DFT results

## AgCd2AlTe4 (I-42m), at 1.5 GPa
HSE06 results
volume: 32.0 Å³/atom

## B2 RhAl (Pm-3m), -1% biaxial strain in the (110) plane
HSE06 results
remark: without LO-TO splitting
highest zone-center phonon: 306 cm-1